Crystal  Symmetry  System  Method  Remark  Isotropic hyperfine parameter a for ¹⁷O [MHz]  Axial component of the ¹⁷O hyperfine tensor, (A∥ − A_iso)/2 [MHz]  ¹⁷O quadrupole coupling constant [MHz]  Local spin population from Voronoi analysis [electrons]
HfO2  Pca21  Y on Hf's site, charge +1, spin 1, about C1 symmetry, nucleus: O with 3 Hf at 2.13 to 2.27 Å and 1 O at 2.33 Å, with the most spin  PBEsol on HSE06 geometries  a lower, rearranged state exists; the defect's images may have set the spin's place; the electron may be partly the host's own  -14.9  -33.0  -5.65  0.446